Computed values

At the r2SCAN meta-GGA level, RbIr2Ge2 in I4/mmm shows a total magnetic moment per atom of 0.0 μB/atom.
According to r2SCAN meta-GGA, SrTiN2 in P21/c, monoclinic has a total magnetic moment per atom of 0.0 μB/atom.
At the DFT (PBE) level, TiNbRu2 in P4/mmm shows a total magnetic moment per atom of 0.0 μB/atom.
At the r2SCAN meta-GGA level, Ba4GaTe5 in C2/m, monoclinic shows a total magnetic moment per atom of 0.0 μB/atom.
According to HSE06 hybrid DFT, BiHf2O3F5 in Cm has a total magnetic moment per atom of 0.0 μB/atom.
According to r2SCAN+rVV10, lanthanum diantimonide (LaSb2) in Cmce, orthorhombic has a total magnetic moment per atom of 0.0 μB/atom.
According to r2SCAN meta-GGA, InNb2Mo2O6 in P4/mbm has a total magnetic moment per atom of 0.0 μB/atom.
At the r2SCAN meta-GGA level, Mn2Pt2SbTe in P-4m2 shows a total magnetic moment per atom of 1.5 μB/atom.
According to r2SCAN meta-GGA, MoBe22 in Fd-3m has a total magnetic moment per atom of 0.0 μB/atom.
At the r2SCAN meta-GGA level, EuVO3 in Pnma, orthorhombic shows a total magnetic moment per atom of 0.0 μB/atom.
According to r2SCAN+U, RbMnF4 in Pbam has a total magnetic moment per atom of 0.7 μB/atom.
At the r2SCAN meta-GGA level, Ti3Cr3SiP2 in P-62m, hexagonal shows a total magnetic moment per atom of 0.6 μB/atom.